DFT (PBE) predicts that AgHf (space group P4/nmm) has a ΔEf of -0.1 eV atom⁻¹. DFT-LDA predicts that B6BrK3O10 (space group R3m) has a ΔEf of -2.6 eV atom⁻¹.